Calculated properties

rev-vdW-DF2 run on atomic I adsorbed on Co/Si-terminated CoSi(100) precovered with 1.9 (EtCp) per nm², slab cell with a surface area of 1.56 nm² finished: closest I(ads)–Co(surf) contact = 2.57 angstrom